First-principles data

hexagonal TiMo$_{3}$Se$_{8}$ (#187); HSE03; density of states within about 0.4 eV of the Fermi energy: 0.105 states/eV per atom
In2Al2PAs3 (Pmm2), Si substituting for P, 1 in 4; r²SCAN; calculated largest gap near E$_{F}$: 1.318 eV; calculated gap between the highest occupied and lowest unoccupied levels: 0.000 eV